1. calcium fluoride [Fm3̄m], Na on the Ca site (Na_Ca), charge state -1: DFT (r2SCAN) (remark: such values missed their lab check, which had only other elements) mean initial-state F 1s binding energy shift of 8 atoms at 2.4 Å from the defect centre, relative to the pristine crystal -0.93 eV, mean initial-state Ca 2p binding energy shift of 7 atoms at 3.8 Å from the defect centre, relative to the pristine crystal -0.54 eV